Relaxed structures from a DFT study of an adatom of Al on free-standing monolayer GaTe

They can include metastable forms and reference structures, such as a clean host or a free molecule. Learned potentials proposed many of the starting structures, and made any amorphous part.

A slab (AlGa72Te72, charge -1, net moment 2 μB), relaxed in HSE06:
145
Lattice="24.5458 0 0 -12.2729 21.2573 0 0 0 21" pbc="T T F"
Te 4.109 2.371 7.011
Te 20.44 2.373 7.01
Te 12.274 16.515 7.013
Te 0 2.376 7.063
Te 8.186 2.359 7.062
Te 12.274 2.363 7.052
Te 16.361 2.359 7.063
Te -2.051 5.91 7.058
Te 2.053 5.911 7.056
Te 6.136 5.909 7.064
Te 10.232 5.907 7.059
Te 14.316 5.907 7.061
Te 18.411 5.91 7.064
Te -4.091 9.445 7.066
Te 0.001 9.441 7.064
Te 4.092 9.445 7.065
Te 8.184 9.447 7.053
Te 12.274 9.444 7.06
Te 16.364 9.447 7.054
Te -6.139 12.991 7.065
Te -2.044 12.991 7.069
Te 2.045 12.991 7.069
Te 6.14 12.991 7.064
Te 10.224 12.989 7.063
Te 14.324 12.989 7.063
Te -8.181 16.524 7.056
Te -4.095 16.536 7.062
Te 0 16.532 7.069
Te 4.098 16.536 7.062
Te 8.181 16.525 7.056
Te -10.215 20.07 7.062
Te -6.128 20.08 7.055
Te -2.047 20.078 7.064
Te 2.048 20.079 7.063
Te 6.129 20.078 7.056
Te 10.215 20.07 7.06
Ga -0.001 0 8.24
Ga 4.102 0.026 8.307
Ga 8.182 0 8.314
Ga 12.274 0.004 8.316
Ga 16.365 0 8.315
Ga 20.444 0.027 8.307
Ga 2.074 3.54 8.308
Ga 6.133 3.54 8.307
Ga 10.233 3.543 8.313
Ga 14.315 3.543 8.314
Ga 18.415 3.54 8.308
Ga 22.473 3.54 8.308
Ga -4.09 7.085 8.317
Ga 0.001 7.076 8.319
Ga 4.092 7.086 8.316
Ga 8.186 7.089 8.313
Ga 12.274 7.086 8.314
Ga 16.363 7.09 8.315
Ga -2.043 10.624 8.32
Ga 2.045 10.624 8.319
Ga 6.142 10.626 8.317
Ga 10.227 10.624 8.314
Ga 14.322 10.625 8.314
Ga 18.406 10.626 8.318
Ga -8.182 14.172 8.317
Ga -4.093 14.175 8.319
Ga 0.001 14.171 8.32
Ga 4.095 14.175 8.318
Ga 8.183 14.171 8.316
Ga 12.274 14.177 8.308
Ga -6.144 17.719 8.316
Ga -2.05 17.715 8.318
Ga 2.051 17.715 8.318
Ga 6.145 17.719 8.318
Ga 10.244 17.694 8.307
Ga 14.302 17.694 8.307
Ga 0.001 -0.002 10.687
Ga 4.122 0.042 10.78
Ga 8.184 0.001 10.768
Ga 12.274 0.002 10.774
Ga 16.364 0.001 10.768
Ga 20.428 0.041 10.78
Ga 2.098 3.548 10.781
Ga 6.136 3.541 10.767
Ga 10.235 3.543 10.769
Ga 14.314 3.543 10.77
Ga 18.413 3.54 10.768
Ga 22.448 3.547 10.782
Ga -4.091 7.086 10.77
Ga 0.001 7.079 10.779
Ga 4.094 7.086 10.769
Ga 8.186 7.09 10.77
Ga 12.274 7.085 10.767
Ga 16.363 7.09 10.772
Ga -6.138 10.627 10.776
Ga -2.043 10.624 10.777
Ga 2.045 10.624 10.776
Ga 6.14 10.628 10.776
Ga 10.225 10.623 10.77
Ga 14.323 10.623 10.771
Ga -8.181 14.17 10.77
Ga -4.093 14.175 10.776
Ga 0.001 14.171 10.773
Ga 4.095 14.175 10.775
Ga 8.184 14.17 10.769
Ga 12.274 14.173 10.768
Ga -6.14 17.717 10.775
Ga -2.049 17.715 10.775
Ga 2.051 17.715 10.775
Ga 6.142 17.717 10.777
Ga 10.249 17.667 10.78
Ga 14.298 17.665 10.78
Te 0 2.327 12.029
Te 8.186 2.362 12.016
Te 12.274 2.364 12.032
Te 16.361 2.362 12.017
Te -2.055 5.911 12.037
Te 2.058 5.913 12.037
Te 6.139 5.906 12.016
Te 10.234 5.908 12.022
Te 14.314 5.907 12.022
Te 18.409 5.906 12.018
Te -4.092 9.441 12.027
Te 0.001 9.444 12.034
Te 4.093 9.441 12.026
Te 8.186 9.446 12.033
Te 12.273 9.442 12.022
Te 16.363 9.446 12.034
Te -6.142 12.992 12.026
Te -2.044 12.992 12.025
Te 2.045 12.991 12.025
Te 6.144 12.993 12.026
Te 10.227 12.987 12.017
Te 14.321 12.987 12.018
Te -8.18 16.522 12.035
Te -4.093 16.536 12.033
Te 0 16.533 12.024
Te 4.095 16.535 12.032
Te 8.181 16.521 12.035
Te -10.254 20.09 12.025
Te -6.124 20.082 12.034
Te -2.05 20.08 12.024
Te 2.052 20.081 12.025
Te 6.127 20.082 12.034
Te 10.259 20.091 12.03
Te 4.119 2.377 12.076
Te 20.43 2.375 12.077
Te 12.274 16.502 12.076
Al 0.008 0.008 13.99

A slab (AlGa72Te72, charge +1), relaxed in rev-vdW-DF2:
145
Lattice="24.6431 0 0 -12.3216 21.3416 0 0 0 21" pbc="T T F"
Te 0 2.409 7.011
Te 4.124 2.381 7.029
Te 20.52 2.38 7.032
Te -8.202 16.586 7.049
Te 12.321 16.579 7.029
Te -10.236 20.137 7.011
Te 10.236 20.137 7.011
Te -6.144 20.152 7.049
Te 8.222 2.373 7.059
Te 12.322 2.371 7.061
Te 16.423 2.373 7.061
Te -2.059 5.944 7.052
Te 2.059 5.944 7.051
Te 6.166 5.933 7.059
Te 10.27 5.929 7.06
Te 14.374 5.929 7.061
Te 18.478 5.933 7.061
Te -4.108 9.489 7.062
Te 0 9.492 7.058
Te 4.109 9.489 7.061
Te 8.214 9.485 7.061
Te 12.322 9.483 7.06
Te 16.429 9.485 7.061
Te -6.158 13.038 7.061
Te -2.052 13.042 7.062
Te 2.053 13.042 7.063
Te 6.158 13.039 7.062
Te 10.266 13.035 7.06
Te 14.377 13.035 7.059
Te -4.1 16.595 7.057
Te 0.001 16.598 7.062
Te 4.102 16.596 7.059
Te 8.203 16.586 7.051
Te -2.049 20.155 7.061
Te 2.05 20.155 7.062
Te 6.145 20.152 7.053
Ga 0 0 8.168
Ga 4.125 0.009 8.292
Ga 8.227 0.004 8.338
Ga 12.322 0.003 8.344
Ga 16.417 0.004 8.34
Ga 20.52 0.008 8.296
Ga 2.07 3.567 8.294
Ga 6.174 3.565 8.332
Ga 10.275 3.562 8.341
Ga 14.369 3.562 8.342
Ga 18.469 3.564 8.334
Ga 22.574 3.566 8.295
Ga 0 7.124 8.33
Ga 4.117 7.123 8.338
Ga 8.222 7.117 8.341
Ga 12.322 7.114 8.342
Ga 16.422 7.117 8.342
Ga 20.527 7.122 8.339
Ga -2.055 10.673 8.342
Ga 2.055 10.674 8.342
Ga 6.163 10.669 8.343
Ga 10.269 10.662 8.341
Ga 14.374 10.662 8.341
Ga 18.48 10.669 8.343
Ga -4.105 14.225 8.341
Ga 0 14.228 8.343
Ga 4.106 14.225 8.342
Ga 8.212 14.215 8.339
Ga 12.322 14.212 8.332
Ga 16.432 14.215 8.338
Ga -6.151 17.779 8.328
Ga -2.05 17.784 8.341
Ga 2.051 17.784 8.343
Ga 6.152 17.779 8.331
Ga 10.268 17.766 8.293
Ga 14.376 17.764 8.291
Ga -0.001 0.001 10.61
Ga 8.229 0.005 10.795
Ga 12.322 0.003 10.801
Ga 16.415 0.005 10.798
Ga 4.18 0.053 10.751
Ga 20.468 0.051 10.755
Ga 2.133 3.591 10.753
Ga 6.192 3.575 10.791
Ga 10.277 3.563 10.798
Ga 14.367 3.562 10.799
Ga 18.452 3.575 10.793
Ga 22.511 3.591 10.755
Ga 0 7.122 10.786
Ga 4.119 7.123 10.796
Ga 8.224 7.119 10.799
Ga 12.322 7.114 10.8
Ga 16.42 7.118 10.799
Ga 20.525 7.123 10.797
Ga -2.054 10.673 10.799
Ga 2.055 10.673 10.799
Ga 6.164 10.669 10.801
Ga 10.268 10.66 10.799
Ga 14.375 10.66 10.798
Ga 18.48 10.669 10.801
Ga -4.106 14.226 10.798
Ga 0 14.228 10.8
Ga 4.106 14.226 10.8
Ga 8.212 14.213 10.797
Ga 12.322 14.191 10.791
Ga 16.432 14.213 10.795
Ga 10.279 17.699 10.753
Ga 14.365 17.695 10.751
Ga -6.153 17.781 10.784
Ga -2.051 17.784 10.799
Ga 2.052 17.784 10.8
Ga 6.154 17.78 10.787
Te -10.276 20.16 11.949
Te 0.002 2.359 11.957
Te 10.28 20.161 11.957
Te 4.128 2.382 12.077
Te 8.222 2.373 12.078
Te 12.322 2.372 12.083
Te 16.421 2.373 12.08
Te 20.517 2.382 12.079
Te -2.052 5.925 12.069
Te 2.053 5.925 12.068
Te 6.166 5.934 12.078
Te 10.27 5.929 12.082
Te 14.374 5.929 12.083
Te 18.477 5.934 12.08
Te -4.107 9.486 12.082
Te 0 9.481 12.078
Te 4.107 9.486 12.082
Te 8.215 9.485 12.083
Te 12.322 9.483 12.082
Te 16.429 9.485 12.083
Te -6.159 13.042 12.081
Te -2.053 13.042 12.081
Te 2.054 13.042 12.081
Te 6.16 13.042 12.082
Te 10.266 13.034 12.079
Te 14.378 13.034 12.078
Te -8.215 16.601 12.066
Te -4.111 16.601 12.077
Te 0 16.599 12.081
Te 4.111 16.601 12.078
Te 8.217 16.601 12.068
Te 12.322 16.575 12.077
Te -6.163 20.156 12.067
Te -2.053 20.155 12.081
Te 2.053 20.155 12.082
Te 6.164 20.156 12.07
Al -12.304 21.333 13.989

A slab (AlGa128Te128, charge +1), relaxed in r2SCAN+rVV10:
257
Lattice="32.5154 0 0 -16.2577 28.1592 0 0 0 21" pbc="T T F"
Te 8.139 2.349 7.106
Te 12.198 2.347 7.108
Te 16.258 2.347 7.11
Te 20.318 2.347 7.11
Te 24.377 2.349 7.106
Te 0.001 2.383 7.059
Te 4.082 2.356 7.078
Te 28.434 2.356 7.077
Te -2.038 5.882 7.096
Te 2.038 5.883 7.096
Te 6.104 5.873 7.106
Te 10.166 5.869 7.107
Te 14.227 5.867 7.109
Te 18.288 5.867 7.109
Te 22.349 5.869 7.107
Te 26.412 5.873 7.105
Te -4.067 9.393 7.108
Te 0 9.395 7.105
Te 4.068 9.393 7.108
Te 8.132 9.39 7.108
Te 12.195 9.387 7.109
Te 16.258 9.386 7.109
Te 20.321 9.387 7.109
Te 24.384 9.39 7.11
Te -6.097 12.908 7.112
Te -2.033 12.909 7.112
Te 2.033 12.909 7.112
Te 6.097 12.908 7.112
Te 10.161 12.906 7.11
Te 14.225 12.904 7.109
Te 18.29 12.904 7.109
Te 22.354 12.906 7.11
Te -8.128 16.425 7.112
Te -4.064 16.427 7.113
Te 0 16.427 7.113
Te 4.064 16.427 7.113
Te 8.128 16.425 7.112
Te 12.191 16.422 7.11
Te 16.258 16.42 7.107
Te 20.324 16.422 7.108
Te -10.157 19.94 7.108
Te -6.094 19.944 7.112
Te -2.031 19.946 7.113
Te 2.031 19.946 7.113
Te 6.094 19.944 7.112
Te 10.157 19.94 7.108
Te 14.223 19.936 7.106
Te 18.293 19.936 7.106
Te 16.258 23.446 7.077
Te -12.182 23.453 7.097
Te -8.121 23.462 7.105
Te -4.062 23.465 7.112
Te 0 23.465 7.113
Te 4.062 23.465 7.112
Te 8.122 23.462 7.105
Te 12.182 23.453 7.096
Te -14.194 26.967 7.061
Te -10.144 26.983 7.097
Te -6.089 26.985 7.108
Te -2.03 26.985 7.112
Te 2.03 26.985 7.112
Te 6.09 26.985 7.108
Te 10.145 26.983 7.097
Te 14.194 26.967 7.059
Ga 0 0 8.201
Ga 4.083 0.009 8.323
Ga 28.434 0.009 8.322
Ga 2.049 3.531 8.322
Ga 30.467 3.53 8.322
Ga 14.225 24.619 8.321
Ga 18.291 24.619 8.322
Ga 8.145 0.004 8.365
Ga 12.2 0.003 8.372
Ga 16.258 0.002 8.373
Ga 20.315 0.002 8.371
Ga 24.371 0.004 8.365
Ga 6.113 3.529 8.358
Ga 10.174 3.526 8.369
Ga 14.229 3.523 8.371
Ga 18.286 3.523 8.371
Ga 22.342 3.526 8.369
Ga 26.403 3.529 8.358
Ga 8.141 7.047 8.369
Ga 12.199 7.043 8.371
Ga 16.258 7.042 8.371
Ga 20.316 7.043 8.371
Ga 24.375 7.047 8.369
Ga 0 7.052 8.355
Ga 4.076 7.051 8.364
Ga 28.44 7.051 8.364
Ga -6.102 10.565 8.371
Ga -2.034 10.566 8.369
Ga 2.035 10.566 8.369
Ga 6.103 10.564 8.372
Ga 10.166 10.561 8.371
Ga 14.227 10.559 8.371
Ga 18.288 10.559 8.371
Ga 22.35 10.561 8.371
Ga -8.131 14.079 8.373
Ga -4.066 14.081 8.374
Ga 0 14.082 8.373
Ga 4.066 14.081 8.374
Ga 8.131 14.079 8.373
Ga 12.194 14.075 8.371
Ga 16.258 14.073 8.371
Ga 20.321 14.075 8.371
Ga -6.096 17.598 8.374
Ga -2.032 17.6 8.375
Ga 2.032 17.6 8.375
Ga 6.096 17.598 8.374
Ga 10.159 17.593 8.371
Ga 14.225 17.586 8.369
Ga 18.291 17.586 8.369
Ga 22.355 17.592 8.372
Ga -8.125 21.114 8.37
Ga -4.062 21.118 8.374
Ga 0 21.119 8.375
Ga 4.062 21.118 8.373
Ga 8.125 21.114 8.37
Ga 12.189 21.104 8.364
Ga 16.258 21.1 8.359
Ga 20.327 21.104 8.365
Ga -10.151 24.633 8.356
Ga -6.09 24.638 8.37
Ga -2.03 24.64 8.374
Ga 2.03 24.64 8.374
Ga 6.09 24.638 8.37
Ga 10.151 24.633 8.356
Ga -0.001 0.001 10.612
Ga 14.235 24.552 10.75
Ga 8.147 0.006 10.792
Ga 12.199 0.004 10.799
Ga 16.258 0.002 10.8
Ga 20.316 0.002 10.798
Ga 24.37 0.006 10.792
Ga 4.136 0.052 10.752
Ga 28.382 0.051 10.751
Ga 6.131 3.539 10.787
Ga 10.177 3.527 10.796
Ga 14.23 3.523 10.798
Ga 18.286 3.523 10.798
Ga 22.339 3.527 10.795
Ga 26.385 3.539 10.787
Ga 2.112 3.556 10.75
Ga 30.404 3.555 10.75
Ga 0 7.049 10.781
Ga 8.143 7.049 10.795
Ga 12.2 7.043 10.797
Ga 16.258 7.042 10.798
Ga 20.316 7.043 10.798
Ga 24.373 7.049 10.795
Ga 4.079 7.052 10.791
Ga 28.438 7.052 10.791
Ga -6.101 10.564 10.798
Ga -2.034 10.564 10.796
Ga 2.035 10.563 10.796
Ga 6.103 10.563 10.799
Ga 10.166 10.562 10.798
Ga 14.227 10.559 10.798
Ga 18.288 10.559 10.798
Ga 22.349 10.562 10.798
Ga -8.131 14.078 10.8
Ga -4.066 14.081 10.8
Ga 0 14.081 10.8
Ga 4.066 14.081 10.8
Ga 8.131 14.078 10.8
Ga 12.194 14.074 10.798
Ga 16.258 14.072 10.798
Ga 20.321 14.074 10.798
Ga -6.096 17.598 10.8
Ga -2.032 17.6 10.802
Ga 2.032 17.6 10.802
Ga 6.096 17.598 10.8
Ga 10.16 17.593 10.798
Ga 14.224 17.582 10.795
Ga 18.292 17.582 10.795
Ga 22.354 17.592 10.799
Ga -8.126 21.116 10.796
Ga -4.063 21.119 10.8
Ga 0 21.119 10.802
Ga 4.063 21.119 10.8
Ga 8.127 21.116 10.796
Ga 12.19 21.101 10.792
Ga 16.258 21.079 10.788
Ga 20.326 21.101 10.792
Ga -10.153 24.635 10.781
Ga -6.092 24.639 10.797
Ga -2.031 24.64 10.8
Ga 2.031 24.64 10.8
Ga 6.092 24.639 10.796
Ga 10.153 24.634 10.781
Ga 18.281 24.551 10.751
Te 0.001 2.336 11.934
Te -14.235 26.991 11.933
Te 14.235 26.99 11.935
Te -2.032 5.865 12.043
Te 2.032 5.865 12.044
Te -12.194 23.467 12.045
Te 12.195 23.467 12.044
Te -10.162 26.987 12.045
Te 10.163 26.987 12.044
Te 8.139 2.35 12.055
Te 12.198 2.348 12.061
Te 16.258 2.348 12.061
Te 20.318 2.348 12.059
Te 24.377 2.35 12.055
Te 4.085 2.359 12.054
Te 28.431 2.358 12.054
Te 6.104 5.873 12.055
Te 10.166 5.869 12.059
Te 14.227 5.868 12.06
Te 18.288 5.868 12.06
Te 22.35 5.869 12.059
Te 26.412 5.873 12.055
Te -4.065 9.387 12.059
Te 0 9.382 12.054
Te 4.065 9.387 12.059
Te 8.132 9.389 12.061
Te 12.195 9.387 12.06
Te 16.258 9.386 12.06
Te 20.32 9.387 12.06
Te 24.383 9.389 12.059
Te -6.097 12.906 12.061
Te -2.032 12.905 12.06
Te 2.032 12.905 12.061
Te 6.097 12.906 12.061
Te 10.162 12.906 12.061
Te 14.226 12.904 12.06
Te 18.29 12.904 12.06
Te 22.353 12.906 12.061
Te -8.129 16.426 12.061
Te -4.065 16.426 12.062
Te 0 16.426 12.063
Te 4.065 16.426 12.062
Te 8.129 16.426 12.061
Te 12.192 16.422 12.059
Te 16.258 16.421 12.059
Te 20.323 16.422 12.061
Te -10.16 19.944 12.059
Te -6.098 19.947 12.061
Te -2.033 19.946 12.063
Te 2.033 19.946 12.063
Te 6.098 19.947 12.06
Te 10.161 19.945 12.059
Te 14.223 19.936 12.055
Te 18.293 19.936 12.055
Te 16.257 23.442 12.054
Te -8.133 23.468 12.055
Te -4.066 23.466 12.061
Te 0 23.466 12.062
Te 4.066 23.467 12.06
Te 8.133 23.468 12.055
Te -6.095 26.986 12.059
Te -2.032 26.987 12.061
Te 2.032 26.987 12.061
Te 6.096 26.986 12.059
Al 0.003 -0.001 13.941

A slab (AlGa72Te72, net moment 1 μB), relaxed in rev-vdW-DF2:
145
Lattice="24.6431 0 0 -12.3216 21.3416 0 0 0 21" pbc="T T F"
Te -0.001 2.371 7.013
Te 4.127 2.364 7.022
Te 8.213 2.369 7.035
Te 12.323 2.369 7.035
Te 16.409 2.364 7.021
Te 20.537 2.371 7.012
Te 2.058 5.948 7.022
Te 6.163 5.929 7.047
Te 10.268 5.932 7.036
Te 14.373 5.929 7.047
Te 18.478 5.948 7.022
Te -2.054 5.951 7.027
Te -4.113 9.487 7.034
Te 0.006 9.487 7.034
Te 4.105 9.485 7.035
Te 8.218 9.483 7.036
Te 12.318 9.483 7.036
Te 16.431 9.485 7.035
Te -6.16 13.042 7.048
Te -2.053 13.046 7.039
Te 2.053 13.042 7.048
Te 6.16 13.044 7.036
Te 10.268 13.04 7.047
Te 14.376 13.044 7.036
Te -8.215 16.592 7.034
Te -4.103 16.596 7.039
Te -0.004 16.596 7.039
Te 4.108 16.593 7.034
Te 8.199 16.585 7.023
Te 12.337 16.585 7.022
Te -10.247 20.144 7.026
Te 6.14 20.144 7.027
Te -6.156 20.159 7.034
Te -2.053 20.154 7.047
Te 2.049 20.159 7.034
Te 10.268 20.157 7.014
Ga 4.119 0.002 8.311
Ga 8.214 0.002 8.319
Ga 12.322 0.002 8.319
Ga 16.417 0.002 8.311
Ga -2.054 3.569 8.265
Ga 2.064 3.563 8.285
Ga 6.167 3.555 8.316
Ga 10.268 3.558 8.318
Ga 14.369 3.555 8.315
Ga 18.472 3.563 8.284
Ga 0.008 7.122 8.311
Ga 4.109 7.119 8.316
Ga 8.22 7.117 8.319
Ga 12.316 7.117 8.319
Ga 16.427 7.12 8.316
Ga 20.528 7.122 8.311
Ga -2.053 10.671 8.317
Ga 2.056 10.669 8.32
Ga 6.162 10.67 8.318
Ga 10.268 10.664 8.319
Ga 14.374 10.67 8.318
Ga 18.481 10.669 8.319
Ga -4.104 14.229 8.321
Ga -0.003 14.229 8.321
Ga 4.11 14.226 8.32
Ga 8.21 14.223 8.316
Ga 12.326 14.223 8.316
Ga 16.427 14.226 8.32
Ga -6.16 17.784 8.317
Ga -2.053 17.781 8.321
Ga 2.053 17.784 8.317
Ga 6.157 17.773 8.311
Ga 10.268 17.772 8.285
Ga 14.379 17.773 8.311
Ga -12.31 21.336 8.264
Ga 8.203 21.336 8.264
Ga -2.054 3.598 10.721
Ga -12.284 21.321 10.72
Ga 8.177 21.321 10.72
Ga 4.124 0.004 10.77
Ga 8.214 0.002 10.777
Ga 12.322 0.002 10.777
Ga 16.412 0.004 10.771
Ga 2.126 3.598 10.761
Ga 6.173 3.558 10.774
Ga 10.268 3.557 10.78
Ga 14.363 3.558 10.773
Ga 18.411 3.598 10.761
Ga 0.012 7.125 10.771
Ga 4.115 7.123 10.774
Ga 8.221 7.117 10.777
Ga 12.315 7.117 10.776
Ga 16.421 7.123 10.774
Ga 20.524 7.125 10.771
Ga -2.053 10.671 10.78
Ga 2.056 10.669 10.778
Ga 6.161 10.67 10.78
Ga 10.268 10.663 10.777
Ga 14.375 10.67 10.78
Ga 18.48 10.669 10.777
Ga -4.104 14.229 10.778
Ga -0.003 14.229 10.779
Ga 4.11 14.226 10.778
Ga 8.21 14.216 10.774
Ga 12.326 14.216 10.774
Ga 16.427 14.226 10.777
Ga 10.268 17.699 10.762
Ga -6.159 17.783 10.78
Ga -2.053 17.781 10.778
Ga 2.053 17.784 10.78
Ga 6.156 17.768 10.771
Ga 14.38 17.768 10.771
Te -0.013 2.363 12.004
Te 20.549 2.363 12.005
Te -2.054 5.932 12.041
Te 6.164 5.929 12.049
Te 14.372 5.929 12.048
Te 10.268 13.038 12.049
Te -10.263 20.153 12.041
Te 6.156 20.153 12.041
Te 10.268 20.171 12.001
Te 4.132 2.365 12.069
Te 8.212 2.37 12.061
Te 12.325 2.37 12.061
Te 16.404 2.365 12.068
Te 10.268 5.932 12.061
Te 2.061 5.951 12.069
Te 18.475 5.951 12.069
Te -4.112 9.483 12.061
Te 0.005 9.483 12.061
Te 4.105 9.482 12.061
Te 8.218 9.483 12.061
Te 12.318 9.483 12.061
Te 16.431 9.482 12.061
Te -6.16 13.042 12.052
Te -2.053 13.046 12.062
Te 2.054 13.042 12.052
Te 6.162 13.044 12.061
Te 14.375 13.044 12.061
Te -8.218 16.595 12.061
Te -4.103 16.596 12.061
Te -0.003 16.596 12.062
Te 4.112 16.595 12.061
Te 8.197 16.581 12.069
Te 12.339 16.581 12.069
Te -6.159 20.161 12.061
Te -2.053 20.155 12.051
Te 2.052 20.161 12.061
Al 22.591 1.181 13.988
